At the harmonic transition-state theory on rev-vdW-DF2 level, the reaction H2* + Cl* → HCl* + H* on Al/Ni-terminated NiAl(110) precovered with 8.5 Cl per nm² (0.94 nm² cell) (remark: this method missed its lab check on clean surfaces' barriers; the barrier may be too high, as the path starts above the reactants' lowest state; the layer rearranges into a higher form than its reference, and a lower one may exist) shows a log10(k_f/s⁻¹) at 200 °C, per site at unit coverages of -2.7, a log10(k_f/s⁻¹) at 300 °C, per site at unit coverages of -0.6, a log10(k_f/s⁻¹) at 400 °C, per site at unit coverages of 0.8 and a log10 of the reverse rate coefficient in s⁻¹ per surface site at 300 °C, for unit coverages of the reacting species of 3.8.